DFT results

orthorhombic Ge1 Nb1 Ta1 (Pnma), (001) facet, d_slab = 4.2 Å by DFT-r2SCAN -> work function 4.49 eV
orthorhombic ordered Cd0.2Zn0.8S (Imm2), (010) facet, d_slab = 9.6 Å by SOGGA -> ionization potential 5.84 eV
rhombohedral Co3 Sn4 (R-3m) by PET-OMat-S (machine-learned potential) -> elastic constant C44 61.91 GPa, Poisson's ratio (Hill average) 0.332, longitudinal speed of sound in a polycrystal 4.145 km/s, transverse speed of sound in a polycrystal 2.079 km/s, elastic Debye temperature 262.4 K
orthorhombic Fe7 Mn1 (Cmmm), (010) facet, d_slab = 5.9 Å by DFT-PBEsol (remark: doubtful) -> density of states within about 0.2 eV of the Fermi level 1.224 states/eV per atom, spin polarisation near the Fermi level -10.72 %, largest spin moment on one atom 2.584 μB
trigonal Cu1 S2 Sc1 (P3m1) by DFT-r2SCAN -> bulk modulus 91 GPa
cubic Al1 Ga3 Li8 Rh4 (P-43m), Hg(Ga) defect, 1/6 substitution by DFT-r2SCAN -> density of states within about 0.4 eV of the Fermi level 0.312 states/eV per atom
NbRhPtPd (I-4m2), neutral Rh vacancy, 32-atom cell by DFT-r2SCAN -> mean outward shift of the defect site's first shell of neighbours -0.036 Å, largest shift of a host atom 0.103 Å
monoclinic O3 Pb2 (P21/c), (001) facet, d_slab = 7.2 Å by DFT-HSE06 -> surface energy 0.63 J/m2
D019 WIr3 (P63/mmc), Cr substituting for W, 1 in 6 by DFT-HSE06 -> density of states within about 0.4 eV of the Fermi level 0.368 states/eV per atom, spin polarisation near the Fermi level 9.71 %, net spin moment of the cell 3.068 μB, largest spin moment on one atom 3.063 μB
hexagonal Cu1 Mg1 P1 (P63mc) by DFT-r2SCAN -> hole mass (harmonic mean over directions) 0.272 m_e
monoclinic As2 Cu1 Na5 (C2/m) by DFT-PBEsol -> computed band gap 0.34 eV
K2Na2SeTe (P4mm) by r²SCANh -> computed widest gap near the Fermi level 2.996 eV, computed gap between filled and empty levels 2.996 eV